Calculated properties

Task: estimate the r2SCAN+rVV10 result for TlBa2PbO6 (space group C2/m, #12).
Answer: formation energy -1.8 eV atom⁻¹

Task: estimate the r²SCAN result for Ta2VMoC4 (space group P6_3/mmc, #194).
Answer: mass per unit volume 11.09 g/cc, E_hull (compound itself excluded from the hull) 61 meV per atom, cohesive energy 7.56 eV atom⁻¹ and DOS at the Fermi level 0.19 per eV per atom

Task: estimate the r²SCAN result for the (101) surface of HfCuSi (space group Pnma).
Answer: surface energy γ 2.1 J/m^2

Task: estimate the Boltzmann transport with scattering in proportion to the density of states (r2SCAN's bands fitted to HSE06's, with spin-orbit coupling) result for Cu2ZnGeTe4 (space group I-42m) (temperature: 300, bands: hse06, doping: 20).
Answer: Seebeck coefficient at 300 K and an electron concentration of 10²⁰ cm⁻³ with a scattering rate proportional to the density of states -23 μV/K and Seebeck coefficient at 300 K and a hole concentration of 10²⁰ cm⁻³ (scattering rate proportional to the DOS) 40 μV/K

Task: estimate the r2SCAN+rVV10 result for bismuth arsenide (space group R3m, #160).
Answer: mass per unit volume 8.46 g/cc, E_hull (compound itself excluded from the hull) -46 meV per atom, cohesive energy 2.85 eV atom⁻¹ and DOS at the Fermi level 0.02 per eV per atom

Task: estimate the r2SCAN+rVV10 result for In2SbTe (space group P4/mmm, #123).
Answer: G-modulus 29 GPa and Young's modulus of elasticity 75 GPa

Task: estimate the r²SCAN result for the (111) DyMgB4 surface (space group Cmmm, #65).
Answer: surface energy γ 2.2 J/m^2

Task: estimate the r2SCAN+U result for LaBiAl2Mo2O12 (space group Pc, #7).
Answer: cell volume per atom 12 Å³ per atom

Task: estimate the r²SCAN result for YTaRu4Sn2 (space group P4/mmm).
Answer: theoretical VBM–CBM gap 0.0 eV

Task: estimate the r²SCAN result for Sc2AsSe (space group P6_3/mmc, #194).
Answer: bulk modulus B 89 GPa

Q: What does r²SCAN give for CoBe8Ga (space group R-3m, #166) (spin-orbit: if heavy)?
A: The ρ_ph(300 K) along the best-conducting direction (r2SCAN, SOC-corrected where applicable) is 25.25 μΩ·cm, the resistivity along the most resistive direction divided by that along the least resistive (r²SCAN, any spin-orbit correction included) is 1.22, the phonon-limited resistivity at 77 K from the Ziman formula (r2SCAN, including any spin-orbit correction) is 1.82 μΩ·cm, the phonon-limited TCR at 300 K is 0.476 % per K, the electron transport relaxation time τ_tr at 300 K (Drude model, r2SCAN, incl. any SOC correction) is 11.9 fs and the unscreened plasma frequency (r2SCAN, spin-orbit corrected where applicable) is 3.78 eV.

Q: What does a learned potential, on a structure that the potential relaxed and DFT didn't give for Ir2Zn3 (space group P6_3/mmc, #194)?
A: The MLIP-relaxed volume (no DFT relaxation) is 13.96 Å³ per atom, the ΔE_f with both energy and relaxation from an ML potential instead of DFT is -0.169 eV atom⁻¹ and the ΔE_MLIP vs. competing phases (MLIP-relaxed, not DFT-relaxed) is 96 meV per atom.

Q: What does r2SCAN+rVV10 give for IrBe2 (space group Fddd, #70)?
A: The magnetization M is 0.0 μB/atom.

Task: estimate the r²SCAN result for B6P (space group R-3m).
Answer: formation energy -0.3 eV atom⁻¹
In experiments on B6P (R-3m), the formation enthalpy is -129.7 kJ/mol (298 K, from white phosphorus; uncertainty up to 25 kcal/mol; assumed Debye temperature used, vapour equilibrium).

Q: What does G₀W₀@PBEsol give for Sc3SeS3 (space group I4_132, #214) (start: PBEsol)?
A: The G0W0/PBEsol hot-electron lifetime at 2 eV is 1.5 fs, the electron IMFP at 2 eV from PBEsol-based G0W0 is 0.2 nm and the electron IMFP at 5 eV from PBEsol-based G0W0 is 0.8 nm.

Task: estimate the r2SCAN+rVV10 result for LiBa2InTe3 (space group P-3m1, #164).
Answer: formation energy -1.5 eV atom⁻¹